Calculated properties

Formula; Space group; Case; Theory; Result
Te2O3F2; P-1; Nb replacing Te (Nb_Te), 2i site at (0.12, 0.4, 0.22); r2SCAN+rVV10 with HSE06 band edges; "unpaired-spin count for q = +1 0.00; unpaired-spin count for q = 0 1; unpaired-spin count for q = -1 0.00"
Sr2Zr3O8; C2/m; H at an interstitial site (H_i); r2SCAN with HSE06 band edges; "ε(+1/-1) − E_v 4.17 eV; E_c − ε(+1/-1) 1.33 eV"
CoNi7Si8; P-1; (010) surface, ending in Si over Ni, Si, Ni, Ni, Si and Co; DFT (r2SCAN); surface energy σ 2.01 J/m2
Rb2ZnH4; Pnma; Li on Zn's site; r2SCAN with HSE06 band edges; "ε(+1/-1) − E_v 2.71 eV; E_c − ε(+1/-1) 2.48 eV"